Computed values

## BaNiGa (space group P21/c)
r2SCAN results
formation energy: -0.37 eV per atom

## La3Pt4Cu2 (space group C2/m)
r2SCAN results
bulk modulus: 102 GPa

## Ba2RhPaO6 (space group Fm-3m)
r2SCAN results
mean Bader basin volume (Ba): 22.5 Å³
mean Bader basin volume (Rh): 11.7 Å³
mean Bader basin volume (Pa): 14.8 Å³
mean Bader basin volume (O): 12.8 Å³

## Cs3Y2ScSe6 (space group C2/m)
HSE06 results
computed band gap: 2.47 eV